DFT results

formula	space group	system	theory	remark	surface energy [J/m2]
monoclinic AgTeI(010) surface	C2/m	10.5 Å film	PET-OMat-S (machine-learned potential)	-	0.25
hexagonal CePdSb(11-20) surface	P63/mmc	6.8 Å film	DFT-PBEsol	-	1.25
SrTl3	Pm-3m	(111) surface, 8.4 Å film	optB88-vdW	doubtful: it includes the strain energy of another functional's geometry	0.54
MgScCu2Ga2	P-3m1	(11-20) surface, 6.4 Å film	vdW-DF3-opt1	doubtful: it includes the strain energy of another functional's geometry	1.58
Pd2AsTe	P-6m2	(11-20) surface, 7.9 Å film	DFT-r2SCAN	-	0.54
tetragonal SrInAlTe4(100) surface	P4/nbm	8.2 Å film	DFT-r2SCAN	-	0.20
tetragonal TaRh2Al(100) surface	I4/mmm	4.0 Å film	DFT-HSE06	doubtful: it includes the strain energy of another functional's geometry	2.51
rhombohedral In3AlP4(11-20) surface	R-3m	5.7 Å film	MS-PBEl	doubtful: it includes the strain energy of another functional's geometry	0.71
cubic LaScGa2(110) surface	Fm-3m	10.0 Å film	DFT (LDA)	doubtful: it includes the strain energy of another functional's geometry	1.15
rhombohedral CoPt2Ni2(11-20) surface	R3m	6.6 Å film	DFT-r2SCAN	-	2.02
CaCu2GeSe4	I-42m	(100) surface, 6.1 Å film	DFT (LDA)	doubtful: it includes the strain energy of another functional's geometry	0.80
tetragonal Hf3Cu(110) surface	P4/mmm	8.8 Å film	r2SCAN+rVV10	-	2.14
orthorhombic Rh5Ge2Si(100) surface	Pbam	13.4 Å film	DFT-r2SCAN	-	1.69
tetragonal Hf4MoPd3(110) surface	P4/mmm	4.6 Å film	DFT-r2SCAN	-	1.78
monoclinic Sr4Ca3Au2(010) surface	C2/m	4.1 Å film	DFT-r2SCAN	-	0.44
hexagonal Zr2Se(11-20) surface	P63/mmc	5.2 Å film	DFT-r2SCAN	-	1.52